{"compound": "Co4Ga3Ge", "space_group": "#123", "system": "+0.5% axial strain in the [110] direction", "method": "DFT (PBEsol)", "lowest zone-center optical phonon frequency (negative if imaginary) [1/cm]": 74.27}
{"compound": "CaHfNi2", "space_group": "#123", "method": "DFT (r2SCAN)", "atomic volume [Å³ per atom]": 17.9}
{"compound": "Co3Ga2Ge2", "space_group": "#71", "method": "HSE03", "computed energy gap [eV]": 0.00}
{"compound": "Ca2GeTe2F2", "space_group": "#115", "method": "DFT (PBEsol)", "harmonic mean of the directional hole effective masses [mₑ]": 0.547}
{"compound": "InSnBi", "space_group": "F-43m", "method": "DFT (PBEsol)", "remark": "without LO-TO splitting", "top zone-centre optical mode [1/cm]": 101}
{"compound": "Ti6AgAl", "space_group": "P-6m2", "method": "MS1", "remark": "doubtful: the average over energy may be far from the value at the Fermi level itself, and can even change the other way", "density of electronic states g(E) within roughly 0.2 eV on either side of the Fermi level [states/eV per atom]": 1.422}
{"compound": "V2Pt3", "space_group": "#139", "method": "hybrid DFT (HSE06)", "atomic volume [Å³ per atom]": 14.1}
{"compound": "GaBP2", "space_group": "P-4m2", "system": "-1.6% uniaxial strain along [100]", "method": "DFT (r2SCAN)", "c-axis lattice parameter [Å]": 5.166, "density [g/cc]": 3.822, "⟨d_NN⟩ [Å]": 2.101, "distance from phosphorus to the closest atom in its first coordination shell [Å]": 2.034, "longest center-to-vertex distance in the P coordination polyhedron [Å]": 2.292, "average Poisson strain [%]": 0.257}
{"compound": "Na2CuAs", "space_group": "#63", "system": "+2% axial strain along [001] at fixed cross-section", "method": "hybrid DFT (HSE06)", "remark": "without LO-TO splitting", "top zone-centre optical mode [1/cm]": 282}
{"compound": "B2NP", "space_group": "I-42d", "system": "-2.4% biaxial strain in the (001) plane", "method": "DFT (LDA)", "computed energy gap [eV]": 2.06}
{"compound": "RbK2NaBr4", "space_group": "#10", "system": "biaxial ε_∥ = +1.5%, (001) plane", "method": "rev-vdW-DF2", "strain energy E_s [meV/atom]": 1.066, "average in-plane stress (tensile positive) [GPa]": 0.314}
{"compound": "AgInSe2", "space_group": "#160", "method": "DFT (PBEsol)", "lowest zone-center optical phonon frequency (negative if imaginary) [1/cm]": 29.20}
{"compound": "PbSb2O6-type CaSb2O6", "system": "-4.5% biaxial (0001) strain at constant perpendicular cell length", "method": "rev-vdW-DF2", "remark": "doubtful", "harmonic mean of the directional hole effective masses [mₑ]": 2.479}
{"compound": "La2Fe2Al2C", "space_group": "#12", "method": "DFT (r2SCAN)", "distance from aluminum to the closest atom in its first coordination shell [Å]": 2.395, "longest center-to-vertex distance in the Al coordination polyhedron [Å]": 2.396}
{"compound": "RuCoNi2Si8", "space_group": "#123", "method": "DFT (PBEsol)", "atomic volume [Å³ per atom]": 13.3}
{"compound": "RbSnS2F", "space_group": "P21/m", "method": "WC", "remark": "doubtful", "harmonic mean of the directional hole effective masses [mₑ]": 2.519}
{"compound": "CaIrRuSi2", "space_group": "#119", "method": "DFT (PBEsol)", "lowest zone-center optical phonon frequency (negative if imaginary) [1/cm]": 161.3}
{"compound": "Cd3Cu2ZnO6", "space_group": "C2", "method": "MACE-MPA-0 (machine-learned potential)", "arithmetic mean of the Voigt and Reuss shear moduli [GPa]": 7.87, "polycrystalline Young's modulus (Hill) [GPa]": 22.85, "Poisson's ratio from the Hill-averaged bulk and shear moduli": 0.451, "v_L (polycrystal) [km s⁻¹]": 4.230, "transverse elastic wave velocity in the polycrystal [km s⁻¹]": 1.262, "Debye temperature Θ_D from the average sound velocity [K]": 164.9}
{"compound": "Ba2MgO3", "space_group": "#71", "method": "hybrid DFT (HSE06)", "computed minimum direct band gap [eV]": 3.518}
{"compound": "Sr2MnSO6", "space_group": "Fm-3m", "method": "r2SCAN+rVV10", "remark": "not the ground state", "maximum local spin moment [μB]": 4.301}
{"compound": "Au2HgGeS2Te2", "space_group": "#5", "method": "optB88-vdW", "atomic volume [Å³ per atom]": 29.0}
{"compound": "Au2HgGeTe4", "space_group": "I-42m", "system": "+0.5% uniaxial strain along [100]", "method": "DFT (r2SCAN)", "remark": "without LO-TO splitting", "top zone-centre optical mode [1/cm]": 206}
{"compound": "Fe6SnGe", "space_group": "#123", "method": "r2SCAN+rVV10", "atomic volume [Å³ per atom]": 13.0}
{"compound": "ZnS", "space_group": "#156", "system": "biaxial ε_∥ = -1%, (10-10) plane", "method": "hybrid DFT (HSE06)", "computed energy gap [eV]": 3.36, "experiment": "unstrained ZnS (β, F-43m): band gap = 3.6 eV (0 K)"}
{"compound": "SrCa3S4", "space_group": "R-3m", "method": "DFT (PBEsol)", "static relative permittivity": 11.7}
{"compound": "Bi2S2Se", "space_group": "#166", "system": "+0.8% axial strain in the [1-100] direction", "method": "rev-vdW-DF2", "strain energy E_s [meV/atom]": 0.338, "stress along the uniaxial loading direction (positive for tension) [GPa]": 0.497}
{"compound": "Ba3SrSSe3", "space_group": "#47", "method": "r2SCAN+D3(BJ)-ATM", "one-third of the trace of the high-frequency dielectric tensor": 4.687, "directionally averaged long-wavelength refractive index": 2.165}
{"compound": "VFeF6", "space_group": "#148", "system": "biaxial ε_∥ = +2%, (0001) plane", "method": "hybrid DFT (HSE06)", "remark": "doubtful: the cell's symmetry or starting geometry may have kept it from a lower structure", "strain energy E_s [meV/atom]": 6.679, "average in-plane stress (tensile positive) [GPa]": -1.661}
{"compound": "LiInS", "space_group": "#63", "method": "HISS", "electron effective mass [mₑ]": 0.13}
{"compound": "NbF4", "space_group": "#139", "method": "rVV10", "density of electronic states g(E) within roughly 0.4 eV on either side of the Fermi level [states/eV per atom]": 0.635, "largest normal-mode wavenumber at the simulation cell's Brillouin-zone center [1/cm]": 617.0}
{"compound": "Ba4Ge2SeS7", "space_group": "#1", "system": "in the Ba4Si2SeS7 lattice", "method": "DFT (r2SCAN)", "⟨d_NN⟩ [Å]": 2.481, "mean bond length between the Ge site and its 4 nearest neighbours [Å]": 2.225}
{"compound": "MgZrZn2", "space_group": "Amm2", "method": "PET-OMAD-S (machine-learned potential)", "lowest zone-center optical phonon frequency (negative if imaginary) [1/cm]": 96.70}